Simulation summary

crystal & space group & functional & V/N [Å3/atom] \\
\hline
Lu$_{2}$Mg$_{2}$Rh$_{3}$Te$_{8}$ & R-3m & rev-vdW-DF2 & 25.7 \\